a single Mo adatom on Au-substituted Cu(111) (Au in 1/4 of the top layer) was studied in RPBE (remark: not checked against measurements; the saddle is unconfirmed; the added element's arrangement is assumed), where its hopping diffusion barrier E_hop along the lowest-barrier direction equals 0.163 eV.

Within r²SCAN+rVV10, a shorted capacitor of tetragonal (P4mm) PbTiO3 (001) between Rh-ended RhAl(001) electrodes (16 cation planes thick, ending in TiO2 below and PbO above, CsCl-type RhAl strained to fit the film, abrupt single-domain model, polarized toward the top interface, planes counted from the interface that the polarization points away from) (remark: not checked against measurements; the electrode is strained by up to 7.8%) is found to have an out-of-plane polar off-centering of cations relative to anions in cation plane 1 of 0.33 Å, an out-of-plane polar off-centering of cations relative to anions in cation plane 2 of 0.41 Å, an out-of-plane polar off-centering of cations relative to anions in cation plane 3 of 0.33 Å, an out-of-plane polar off-centering of cations relative to anions in cation plane 4 of 0.44 Å, an out-of-plane polar off-centering of cations relative to anions in cation plane 5 of 0.33 Å and an out-of-plane polar off-centering of cations relative to anions in cation plane 6 of 0.45 Å.